DFT results

ZrIr3B4 (space group P63/m) by r²SCAN => cell length a 7.586 Å, lattice parameter c 3.527 Å
Na2NiPbO4 (space group P2/m) by GGA-PBEsol => shear modulus (VRH average) 57.58 GPa, isotropic Young's modulus in the Voigt–Reuss–Hill (VRH) scheme 144.5 GPa, maximum local spin moment 1.548 μ_B, ν_VRH 0.255
ordered Hf0.5Zr2.5Ru2 (space group P4/mmm), (110) facet, 6.9-Å-thick slab by GGA-PBEsol => work function 4.2 eV
La3Ta2N6 (space group I4/mmm), (101) facet, 11.9-Å-thick slab by HISS (remark: doubtful: it includes the strain energy of another functional's geometry) => specific surface energy 1.4 J m-2
BaCu4P2 (space group C2/m) by GGA-PBEsol => bulk modulus B0 80 GPa
Zn2In2O5 (space group R3m) by HISS => calculated largest energy gap near the Fermi level 3.439 eV, calculated occupied-unoccupied gap 3.439 eV [lab value: Zn2In2O5 (phase not stated): band gap = 2.9 eV (3.6e+20 carriers per cm³)]
NiAs-type CoSb (space group P63/mmc), (11-20) facet, 5.7-Å-thick slab by r²SCAN (remark: doubtful) => magnetization M 0.3 μ_B/atom
CuAsF5 (space group C2/c), two-dimensional crystal, number of layers: 1 by r2SCAN+D4 (remark: not the ground state) => formation energy per atom -2.0 eV per atom
CaLaPd2As2 (space group P-3m1), neutral As vacancy, 24-atom cell by r²SCAN => mean outward displacement of first-shell atoms from the defect site -0.847 Å, maximum host-atom displacement 0.847 Å
ScRhGaAl4 (space group P4/mmm), neutral Ga interstitial, 28-atom cell by r2SCAN+SOC (remark: doubtful: a label or description may not fit the structure that was computed) => electronic DOS in a window of about ±0.4 eV centered on the Fermi energy 0.338 states/eV per atom
Ru2Rh3Co5 (space group P3m1) by PET-OMat-S (machine-learned potential) => elastic stiffness c44 91.87 GPa, ν_VRH 0.265
In3GaAl2As2P4 (space group Cm) by GGA-PBEsol => V/N 24 Å3/atom
Cs2ThCl6 (space group P-3m1), neutral Cl-site vacancy, 27 atoms/cell by GGA-PBEsol => net spin magnetic moment per cell 1 μ_B, maximum local spin moment 0.250 μ_B
ScTe (space group P63/mmc) by r2SCAN+SOC => electronic DOS in a window of about ±0.4 eV centered on the Fermi energy 0.650 states/eV per atom
HfZrRh2Cu2Zn2 (space group C222) by GGA-PBEsol => electronic DOS in a window of about ±0.4 eV centered on the Fermi energy 0.576 states/eV per atom, HfRhCuZn–ZrRhCuZn mixing energy (I-4m2 endmembers as reference) 0.165 meV/atom
HfTiCrSi2 (space group Cmmm) by HSE06 (remark: doubtful: the cell and its end members may not have kept one structure) => Hf2CrSi2–Ti2CrSi2 mixing energy (P4/mbm endmembers as reference) 10.42 meV/atom